Simulation summary

PBEsol at r²SCAN's lattice predicts that substitutional platinum neighboring interstitial fluorine (Pt_{Si}–Fᵢ) in Si (elemental silicon) (charge +1, Cs but nearly C3v symmetry, local vibrational mode: the only one found about its light atoms, mainly a stretch of Si-F) (remark: further local modes may be missing) has a harmonic wavenumber for a supercell of 64 lattice sites with single-k-point sampling of 765 1/cm. RPBE at r²SCAN's lattice predicts that a carbon-on-oxygen substitution neighboring a tin-on-silicon substitution (C_{O}–Sn_{Si}) in alpha-quartz silicon(IV) oxide (charge -1, C1 symmetry, local vibrational mode: the only one, mainly a stretch of Si-C, in a phonon gap) (remark: its lab check passed, but had no case like this) has a ν_harm of 913 1/cm.